DFT results

Crystal; Symmetry; Case; Theory; Remark; Result
cubic BaZrO3; Pm-3m; -; PET-MAD-S 1.6+D3(BJ) (machine-learned potential); -; wavenumber of the lowest-lying optical phonon at the Brillouin zone centre (negative if imaginary) 110.4 cm⁻¹
Co2HfSi2; I4/mmm; (001)-plane biaxial strain: +0.8%; PBEsol; -; V/N 13.2 Å3/atom
BiSb3Se6; R3m; -1.5% biaxial strain in the (0001) plane; PBE+D3(BJ); -; "energy relative to the unstrained structure 3.500 meV atom⁻¹; ⟨σ∥⟩ (tension positive) -1.409 GPa"
Ru4Pt2NiAl7; P4mm; -; SCAN; -; density of states within about 0.4 eV of the Fermi energy 0.413 states/eV per atom
ordered In0.5Al0.5P; P-4m2; uniaxially strained by -1% along [110]; GFN1-xTB (tight binding); -; V/N 23.7 Å3/atom
VNbTa2Si2; Amm2; at 6 gigapascals; PBE; -; calculated bandgap energy 0.00 eV
Th3Si2; P4/mbm; -1% biaxial strain in the (100) plane; r²SCAN; -; wavenumber of the lowest-lying optical phonon at the Brillouin zone centre (negative if imaginary) 66.09 cm⁻¹
rock-salt TiN; Fm-3m; +1% uniaxial strain along [001], other dimensions held; GFN1-xTB (tight binding); without LO-TO splitting; highest optical phonon frequency at Γ 282 cm⁻¹